compound	symmetry	case	functional	volume per atom [A^3/atom]
AlHfBi	P4/nmm	-	vdW-DF2	25.6
HfSnSSe3	P3m1	at 1 GPa	rev-vdW-DF2	24.1
Y2B	R-3m	-	SOGGA	23.8
Ba2HfS2Se2	I4/mmm	-	SG4	27.7